With DFT-HSE06, we obtain for InGa4P3As2 in I-4m2 a speed of sound (shear waves, polycrystal) of 3.158 km/s and a θD from the mean sound velocity of 370.3 K.

Calculations on AgAuAl₂O₄ in P6̄m2 with DFT-PBEsol yield a static dielectric constant of 11.8.

With DFT (LDA), we obtain for K₂O in P4₂/mnm (remark: without LO-TO splitting) a highest optical phonon frequency at Γ of 294 1/cm.

Calculations on La2AsSe in P4/mmm with DFT-PBEsol yield a K0 of 76 GPa.

With BLYP, we obtain for CaLaIrZn in Amm2 a D(E) averaged from about 0.2 eV below to about 0.2 eV above EF of 0.716 states/eV per atom and a ⟨vF⟩ of 3.498 10⁵ m/s.

With DFT-PBEsol, we obtain for B2 FeSi (+2% biaxial strain in the (111) plane) an atomic volume of 10.4 Å³ per atom.

Calculations on LaPdAs in F4̄3m with DFT-PBEsol yield an atomic volume of 23.2 Å³ per atom.

Calculations on AgGaTe₂ in P4̄m2 with DFT-PBEsol yield a polycrystalline shear modulus in the Voigt-Reuss-Hill approximation of 15.97 GPa, an E_Hill of 43.21 GPa, an elastic stiffness coefficient c11 of 69.40 GPa, an elastic stiffness coefficient c12 of 33.12 GPa, an elastic stiffness coefficient c13 of 42.53 GPa and an elastic stiffness coefficient c33 of 65.55 GPa.

With DFT-PBEsol, we obtain for ordered In₀.₆Al₀.₄P₀.₄As₀.₆ in R3m a K0 of 66 GPa.

Calculations on MgIn₂GeN₄ in I4̄2m with DFT-PBEsol yield a θD from the mean sound velocity of 465.5 K.

With GFN1-xTB (tight binding), we obtain for Sn4Ge7Si in P3m1 (-3% biaxial strain in the (0001) plane, other dimensions held) a strain energy of 22.09 meV/atom and a mean in-plane stress σ∥ (positive = tensile) of -4.583 GPa.

With DFT-PBEsol, we obtain for Cu3C in R-3c an atomic volume of 10.9 Å³ per atom.

With MS-PBEl, we obtain for Ti₃Sb in Cmcm (remark: doubtful: it includes the strain energy of another functional's geometry) an E_f of -0.41 eV per atom.

With DFT-PBEsol, we obtain for InAl₂GaBAs₅ in Cm a Vickers hardness (empirical model) of 6.454 GPa, a longitudinal wave speed cL in a polycrystal of 5.223 km/s, a speed of sound (shear waves, polycrystal) of 2.985 km/s and a θD from the mean sound velocity of 354.6 K.

Calculations on BaAgSb in P63/mmc with DFT-r2SCAN yield an E_f of -0.93 eV per atom.

Calculations on CsRbGe2F6 in Pm (on the lattice of CsKGe2F6) with DFT-HSE06 yield a computed band gap of 4.91 eV.

With PET-MAD-S 1.6 (machine-learned potential), we obtain for In4GaNSb4 in R3m an E_f of 0.01 eV per atom.

Calculations on La2CSe in P63/mmc with DFT-PBEsol yield a K0 of 83 GPa.

With DFT-PBEsol, we obtain for Sn₃Si₅GeC₃ in Cm (-1.5% biaxial strain in the (001) plane) an atomic volume of 17.7 Å³ per atom.

With MACE-MPA-0 (machine-learned potential), we obtain for Cu₃P₂ in P4̄m2 an elastic stiffness coefficient c44 of 11.32 GPa, a Poisson's ratio from the Hill-averaged bulk and shear moduli of 0.426, a longitudinal wave speed cL in a polycrystal of 4.715 km/s, a speed of sound (shear waves, polycrystal) of 1.691 km/s and a θD from the mean sound velocity of 235.5 K.

Calculations on Nb₄CN₃ in Amm2 with PBEsol+DMFT yield a largest screened d-shell local moment in the paramagnetic phase of 0.083 μ_B, a maximum equal-time d-shell moment of 1.607 μ_B and a quasiparticle mass renormalisation of 1.084.

Calculations on Ca₃AsClBr₂ in P4/mmm with DFT-r2SCAN yield an E_f of -2.19 eV per atom.

Calculations on Mg2ScAl in P4/mmm with DFT (LDA) (remark: without LO-TO splitting) yield a highest optical phonon frequency at Γ of 304 1/cm.

Calculations on MgHfIrGa in F4̄3m with DFT-PBEsol (remark: without LO-TO splitting) yield a highest optical phonon frequency at Γ of 283 1/cm.